DFT results

According to PBEsol+SOC, MgZrAuZn in F-43m, no. 216 has a heat of formation of -0.5 eV atom⁻¹. At the MACE-MPA-0 (machine-learned potential) level, TiPdSi in P-62m, no. 189 (remark: without LO-TO splitting) shows a highest phonon wavenumber at q = 0 (without LO–TO splitting) of 346 1/cm.